DFT results

Compound & Symmetry & Functional & Remark & Energy of mixing from SrPdSi3 and SrPdGe3 in the I4mm structure [meV/atom] \\
\hline
Sr2Pd2Si3Ge3 & C2 & DFT (LDA) & doubtful: it includes the strain energy of another functional's geometry & 6.936 \\